DFT results

additional Ar atom in a-Ta₃₆Si₁₄N₅₀, in one cell, at the most stable site, with nearby atoms N 2.55, N 2.57, N 2.80, N 2.81, Si 2.82, N 2.85, Si 2.89, Ta 3.05, Ta 3.14, Ta 3.25, Ta 3.41, Ta 3.55, Ta 3.74, Ta 3.88 Å away | r²SCAN (remark: a learned potential made the glass) | vibration frequency of the softest of the three argon modes in a static host 142 cm^-1 | median of the three argon vibration frequencies in the frozen-host approximation 194 cm^-1 | highest of the three local vibrational mode (LVM) frequencies of Ar in the frozen host 326 cm^-1